{"compound": "RbTl4AgO2S", "space_group": "P4/mmm, No. 123", "method": "DFT (PBEsol)", "remark": "doubtful: the cell and its end members may not have kept one structure", "energy of mixing from Rb5AgO2S and Tl5AgO2S in the P4/mmm structure [meV/atom]": 3.631}